Calculated properties

1. Al2VO5 (C2/c, No. 15): r2SCAN+U+rVV10 modulus of rigidity (G) 137 GPa, E 344 GPa
2. double perovskite Ba2MgMoO6: r2SCAN modulus of rigidity (G) 82 GPa, E 204 GPa
3. Co2N (Pnnm, No. 58): r2SCAN modulus of rigidity (G) 98 GPa, E 253 GPa
4. KIrS2 (R-3m): r2SCAN modulus of rigidity (G) 45 GPa, E 113 GPa
5. L21 Ni2TaAl: r2SCAN modulus of rigidity (G) 67 GPa, E 181 GPa
6. Ti3TaIn2C2 (P3m1): r2SCAN modulus of rigidity (G) 109 GPa, E 263 GPa
7. CrGeSbO6 (P-42_1m, No. 113): r2SCAN+U modulus of rigidity (G) 115 GPa, E 293 GPa
8. FeCo7 (Im-3m, No. 229): r2SCAN modulus of rigidity (G) 105 GPa, E 268 GPa